(110)-oriented Co4AgAl5 surface in P4/mmm, d_slab = 6.0 Å by LDA -> density of states within about 0.2 eV of the Fermi level 0.812 states/eV per atom
TiTaCN in R3m by GGA-PBEsol -> density of states within about 0.2 eV of the Fermi level 0.324 states/eV per atom, mean Fermi velocity 6.894 10⁵ m/s
La3Ni4Ga2 in C2/m by vdW-DF2 -> density of states within about 0.2 eV of the Fermi level 0.819 states/eV per atom
(110)-oriented NbRhAl2 surface in P4/mmm, d_slab = 10.4 Å by LDA -> density of states within about 0.2 eV of the Fermi level 0.589 states/eV per atom
Ni5AsTe2 in I4/mmm by HSE06+D3(BJ) -> density of states within about 0.2 eV of the Fermi level 0.393 states/eV per atom
LaPd2Ga in P6_3/mmc by GGA-PBEsol -> density of states within about 0.2 eV of the Fermi level 0.515 states/eV per atom
SrMgZnGa2 in I-4m2 by r2SCAN+D3(BJ)-ATM -> density of states within about 0.2 eV of the Fermi level 0.371 states/eV per atom
Sc2TeS in R3m by r2SCAN+rVV10 -> density of states within about 0.2 eV of the Fermi level 0.225 states/eV per atom, mean Fermi velocity 2.834 10⁵ m/s
(11-20)-oriented LaZnAsN surface in R3m, d_slab = 7.9 Å by mBEEF -> density of states within about 0.2 eV of the Fermi level 0.613 states/eV per atom
(10-10)-oriented HfZrSn surface in P-62m, d_slab = 20.0 Å by GGA-PBEsol -> density of states within about 0.2 eV of the Fermi level 0.768 states/eV per atom
BaPdP in I4_1md by OFR2 -> density of states within about 0.2 eV of the Fermi level 0.600 states/eV per atom
(11-20)-oriented CuSnSb surface in P3m1, d_slab = 10.1 Å by GGA-PBEsol -> density of states within about 0.2 eV of the Fermi level 0.400 states/eV per atom
(001)-oriented Ta4Pd surface in Fmmm, d_slab = 11.1 Å by r²SCAN -> density of states within about 0.2 eV of the Fermi level 0.950 states/eV per atom
Sc5Co4Ga in P4/mmm, (110) surface, 4.4 Å film by r²SCAN -> density of states within about 0.2 eV of the Fermi level 0.869 states/eV per atom, spin polarisation near the Fermi level -33.04 %, largest spin moment on one atom 1.466 μB
IrNiO4, (010)-cut slab, approximately 12 Å in thickness, {110}-oriented in the parent tetragonal frame, sulfur in place of the outermost oxygen by GGA-PBEsol -> density of states within about 0.2 eV of the Fermi level 0.689 states/eV per atom, spin polarisation near the Fermi level -7.36 %, largest spin moment on one atom 0.837 μB
Ba2PtGa in R3m by rev-vdW-DF2 -> density of states within about 0.2 eV of the Fermi level 1.045 states/eV per atom
Pd2Ni in I4/mmm by GGA-PBEsol -> density of states within about 0.2 eV of the Fermi level 1.507 states/eV per atom, mean Fermi velocity 2.920 10⁵ m/s, spin polarisation near the Fermi level -70.98 %, shear modulus (Hill average) 75.53 GPa, Young's modulus (Hill average) 201.9 GPa, elastic constant C11 307.3 GPa
CrCo5, (100)-cut slab, ≈7-Å-thick layer, film plane {110} in the underlying cubic frame, outermost Co exchanged for Rh by LDA (remark: doubtful) -> density of states within about 0.2 eV of the Fermi level 1.581 states/eV per atom, spin polarisation near the Fermi level -15.40 %, largest spin moment on one atom 1.101 μB
TaNi in P4/nmm, (001) surface, 11.5 Å film by TM -> density of states within about 0.2 eV of the Fermi level 0.828 states/eV per atom
NbIr2Cu, (100)-cut slab, approximately 8 Å in thickness, {110}-oriented in the parent tetragonal frame, silver in place of the outermost copper by WC -> density of states within about 0.2 eV of the Fermi level 0.832 states/eV per atom
(11-20)-oriented Mn3Co3Si2 surface in R3m, d_slab = 7.9 Å by LDA -> density of states within about 0.2 eV of the Fermi level 0.826 states/eV per atom, spin polarisation near the Fermi level -14.80 %, largest spin moment on one atom 4.009 μB
(110)-oriented MgYPdAg surface in F-43m, d_slab = 16.8 Å by r²SCAN -> density of states within about 0.2 eV of the Fermi level 0.623 states/eV per atom
HfTiVSe6 in Cm, sheet, 2 layers by HSE06+D3(BJ) -> density of states within about 0.2 eV of the Fermi level 0.192 states/eV per atom, spin polarisation near the Fermi level 33.70 %, largest spin moment on one atom 1.711 μB
(110)-oriented VRh8 surface in I4/mmm, d_slab = 11.3 Å by GGA-PBEsol -> density of states within about 0.2 eV of the Fermi level 1.336 states/eV per atom
hcp Ba in P63/mmc, (0001) surface, 7.1 Å film by MS-PBEl -> density of states within about 0.2 eV of the Fermi level 2.105 states/eV per atom
Nb2VAu2 in I4/mmm by BLYP -> density of states within about 0.2 eV of the Fermi level 0.844 states/eV per atom
CuZn2Al, (100)-cut slab, thickness: approx. 9 Å, indexing: ordered cell by LDA (remark: doubtful) -> density of states within about 0.2 eV of the Fermi level 0.299 states/eV per atom
(10-10)-oriented Ca3Mg4 surface in P6_3/m, d_slab = 8.1 Å by GGA-PBEsol -> density of states within about 0.2 eV of the Fermi level 0.889 states/eV per atom
(101)-oriented Z-phase TaCrN surface in P4/nmm, d_slab = 11.1 Å by GGA-PBEsol -> density of states within about 0.2 eV of the Fermi level 0.530 states/eV per atom
(001)-oriented Ti3MoIr surface in Cmcm, d_slab = 6.6 Å by r2SCAN+SOC -> density of states within about 0.2 eV of the Fermi level 0.894 states/eV per atom
Sr2AuIn3 in Cm, (010) surface, 4.9 Å film by GGA-PBEsol -> density of states within about 0.2 eV of the Fermi level 0.783 states/eV per atom
(100)-oriented RuNi4Al5 surface in C2/m, d_slab = 11.8 Å by r2SCAN+rVV10 -> density of states within about 0.2 eV of the Fermi level 0.409 states/eV per atom